We ran HSE06 on r2SCAN geometries on an In atom (neighbours O at 2.03, 2.15, 2.15 and 2.31 Å; H at 1.81 Å; nearest metal Zn at 3.16 Å; 1.81 Å from the defect) at an O vacancy holding two H (charge 0; as two H on metals; the missing O was bonded to 2 In and 2 Zn; nearest metals In at 2.0 Å, Zn at 2.2 Å, In at 2.3 Å, Zn at 2.5 Å and Zn at 3.5 Å) in a-InGaZnO4 at a low density of 5.53 g/cm³ (remark: such values missed their lab check, which had only other elements; a learned potential made the glass) and found that its ¹¹⁵In quadrupolar coupling constant C_Q is -249 MHz and its asymmetry parameter η of the electric field gradient tensor is 0.69.
We ran LAK on r2SCAN geometries on an In atom (bonded to 6 O at 2.09 to 2.40 Å) in amorphous oxide with a metal composition of In:Ga:Zn = 4:1:1 (quenched, defect-free, sample ID 4) (remark: such values missed their lab check, which had only other elements; a learned potential made the glass) and found that its ¹¹⁵In quadrupolar coupling constant C_Q is -211 MHz.
When an In atom (bonded to 6 O at 2.10 to 2.40 Å) in amorphous In2O3 (defect-free, quenched sample 3) is calculated with r²SCAN (remark: such values missed their lab check, which had only other elements; a learned potential made the glass), the ¹¹⁵In quadrupolar coupling constant C_Q is -215 MHz and the asymmetry parameter η of the electric field gradient tensor is 0.40.
We ran HSE06 on r2SCAN geometries on an In atom (bonded to 4 O; 2.52 Å from the defect) at interstitial H (charge -1; as H on metal; nearest metals Ga at 1.5 Å, Zn at 2.5 Å, In at 2.5 Å, Ga at 3.0 Å and Zn at 3.4 Å) in amorphous oxide with a metal composition of In:Ga:Zn = 1:3:2 (remark: such values missed their lab check, which had only other elements; a learned potential made the glass; usually not the lowest form at this charge) and found that its ¹¹⁵In quadrupolar coupling constant C_Q is 245 MHz.
When an In atom (bonded to 6 O; 2.69 Å from the defect) at interstitial H (charge +1; as a hydroxyl; nearest metals In at 2.5 Å, In at 2.7 Å, In at 2.7 Å, Zn at 2.8 Å and Zn at 2.9 Å) in amorphous In-Zn oxide (In:Zn = 1:1) is calculated with r²SCAN (remark: such values missed their lab check, which had only other elements; a learned potential made the glass; includes a lasting rearrangement of the glass; the sign means little, as η is near 1), the ¹¹⁵In quadrupolar coupling constant C_Q is 152 MHz and the asymmetry parameter η of the electric field gradient tensor is 0.95.
When an In atom (neighbours O at 2.05, 2.07, 2.13 and 2.14 Å; H at 2.00 Å; nearest metal In at 3.30 Å; 2.0 Å from the defect) at interstitial H (charge -1; as H on metal; nearest metals In at 2.0 Å, In at 2.0 Å, In at 2.3 Å, Zn at 3.0 Å and Zn at 3.0 Å) in amorphous oxide with a metal composition of In:Ga:Zn = 4:2:3 is calculated with LAK on r2SCAN geometries (remark: such values missed their lab check, which had only other elements; a learned potential made the glass; usually not the lowest form at this charge; includes a lasting rearrangement of the glass), the ¹¹⁵In quadrupolar coupling constant C_Q is -217 MHz and the asymmetry parameter η of the electric field gradient tensor is 0.37.
When an In atom (with a share of the trapped electrons; neighbours O at 2.15, 2.21, 2.23, 2.24 and 2.30 Å; nearest metal In at 2.90 Å; 4.12 Å from the defect) at interstitial H (charge -1; as a hydroxyl; nearest metals In at 2.6 Å, In at 2.6 Å, In at 2.7 Å, Ga at 2.8 Å and In at 2.8 Å) in amorphous oxide with a metal composition of In:Ga:Zn = 2:2:1 is calculated with HSE06 on r2SCAN geometries (remark: such values missed their lab check, which had only other elements; a learned potential made the glass; it may ionize in a larger cell; metals trap two of the electrons, and in HSE06 such forms are almost never as stable as charge +1), the ¹¹⁵In quadrupolar coupling constant C_Q is 112 MHz and the asymmetry parameter η of the electric field gradient tensor is 0.68.
When an In atom (bonded to 5 O and 1 H; to 6 O without the defect; 1.94 Å from the defect) at an O vacancy holding one H (charge -1; as H on metal; the missing O was bonded to 1 In and 2 Ga; nearest metals Ga at 1.8 Å, In at 2.0 Å, Ga at 2.7 Å, Ga at 3.0 Å and Ga at 3.5 Å) in amorphous InGaO_x (In/Ga = 3/1) is calculated with HSE06 on r2SCAN geometries (remark: such values missed their lab check, which had only other elements; a learned potential made the glass; it may ionize in a larger cell; metals trap two of the electrons, and in HSE06 such forms are almost never as stable as charge +1), the ¹¹⁵In quadrupolar coupling constant C_Q is -126 MHz.
We ran r²SCAN on an In atom (bonded to 5 O; 3.78 Å from the defect) at an O vacancy holding two H (charge +2; as one H on metal and a hydroxyl; the missing O was bonded to 1 In and 3 Zn; nearest metals In at 2.0 Å, Zn at 2.1 Å, Zn at 2.3 Å, Zn at 2.8 Å and Zn at 3.1 Å) in amorphous In-Ga-Zn oxide (In:Ga:Zn = 3:1:1) (remark: such values missed their lab check, which had only other elements; a learned potential made the glass) and found that its ¹¹⁵In quadrupolar coupling constant C_Q is 157 MHz and its asymmetry parameter η of the electric field gradient tensor is 0.80.
When an In atom (bonded to 5 O at 2.03 to 2.45 Å) in amorphous InGaO_x (In/Ga = 2/1) (quenched, defect-free, sample ID 1) is calculated with LAK on r2SCAN geometries (remark: such values missed their lab check, which had only other elements; a learned potential made the glass), the ¹¹⁵In quadrupolar coupling constant C_Q is 182 MHz.
When an In atom (bonded to 5 O; to 6 O without the defect; 3.89 Å from the defect) at an O vacancy holding one H (charge +1; as H on metal; the missing O was bonded to 4 In; nearest metals In at 2.1 Å, In at 2.2 Å, In at 2.6 Å, In at 3.0 Å and In at 3.5 Å) in amorphous In-Zn oxide (In:Zn = 2:1) is calculated with LAK on r2SCAN geometries (remark: such values missed their lab check, which had only other elements; a learned potential made the glass), the ¹¹⁵In quadrupolar coupling constant C_Q is 208 MHz.
When an In atom (bonded to 6 O at 2.08 to 2.35 Å) in amorphous oxide with a metal composition of In:Ga:Zn = 1:3:6 (quenched, defect-free, sample ID 1) is calculated with HSE06 on r2SCAN geometries (remark: such values missed their lab check, which had only other elements; a learned potential made the glass), the ¹¹⁵In quadrupolar coupling constant C_Q is -107 MHz.
When an In atom (bonded to 5 O at 2.05 to 2.18 Å) in amorphous oxide with a metal composition of In:Ga:Zn = 2:1:1 (quenched, defect-free, sample ID 3) is calculated with LAK on r2SCAN geometries (remark: such values missed their lab check, which had only other elements; a learned potential made the glass), the ¹¹⁵In quadrupolar coupling constant C_Q is -239 MHz.
When an In atom (bonded to 5 O; 3.66 Å from the defect) at an O vacancy holding one H (charge -1; as H on metal; the missing O was bonded to 4 Zn; nearest metals Zn at 1.1 Å, Zn at 1.6 Å, Zn at 2.2 Å, Zn at 3.2 Å and Zn at 3.3 Å) in amorphous oxide with a metal composition of In:Ga:Zn = 1:1:4 is calculated with HSE06 on r2SCAN geometries (remark: such values missed their lab check, which had only other elements; a learned potential made the glass; metals trap two of the electrons, and in HSE06 such forms are almost never as stable as charge +1; includes a lasting rearrangement of the glass), the ¹¹⁵In quadrupolar coupling constant C_Q is -255 MHz.
When an In atom (bonded to 5 O and 1 H; to 6 O without the defect; 2.03 Å from the defect) at interstitial H (charge -1; as H on metal; nearest metals Ga at 1.7 Å, In at 2.0 Å, In at 2.7 Å, Ga at 3.0 Å and In at 3.6 Å) in amorphous InGaO_x (In/Ga = 1/1) is calculated with HSE06 on r2SCAN geometries (remark: such values missed their lab check, which had only other elements; a learned potential made the glass; usually not the lowest form at this charge), the ¹¹⁵In quadrupolar coupling constant C_Q is -279 MHz.